Computed values

crystal, space group, case, theory, remark, result, expt.
Cu7LaO12, Im-3, -, r2SCAN+U, -, ΔE_f -0.98 eV per atom, -
α-cristobalite O2Si, -, "plane: (0 0 1), along: 1 0 0", r2SCAN, -, ideal shear strength 4.5 GPa; shear strain γ at the maximum of the stress–strain curve 6 %, -
AlSiTe, R-3m, -, HSE06, -, computed E_g 1.66 eV, -
HfTiRu2, P4/mmm, "(110) surface, slab: large", RPBE, -, RPBE adsorption energy of F -1.73 eV, -
Al2Mo, C2/c, -, r2SCAN, -, atomic volume 15.1 Å^3/atom, -
Ga2Sc, Imma, -, r2SCAN, -, ΔE_f -0.62 eV per atom, -
(301)-oriented skutterudite As3Rh surface, -, -, r2SCAN+rVV10, -, surface energy γ 1.48 J/m^2, -
Ti8FeCu3, P4/mmm, "(106) surface, no spin", r2SCAN, -, vacuum work function 4.22 eV, -
Ta3Te4, P6_3/m, -, r2SCAN, -, modulus of rigidity (G) 41 GPa; Young modulus 103 GPa, -
K2Se3Sn, P2_1/c, -, r2SCAN, -, ρ_calc 3.39 g/cm3; E_compound − E_competing phases -7 meV/atom; cohesive energy E_c 3.14 eV per atom, "K2Se3Sn (triclinic, P-1): density 3.53 g/cm³ (single crystal, calculated from X-ray cell)"
In5Rh6Zn, Cmmm, -, r2SCAN, -, atomic volume 15.9 Å^3/atom, -
ErNaP2S6, P-31c, -, HSE06, 4f levels left out, computed E_g 3.61 eV, -